First-principles data

| Formula | Symmetry | Method | VRH shear modulus G [GPa] | E_Hill [GPa] | C11 [GPa] | C12 [GPa] | C13 [GPa] | C33 [GPa] |
|---|---|---|---|---|---|---|---|---|
| SrIrCoB2 | I-4m2 | MACE-MPA-0 (machine-learned potential) | 49.28 | 124.0 | 222.2 | 29.95 | 40.09 | 125.3 |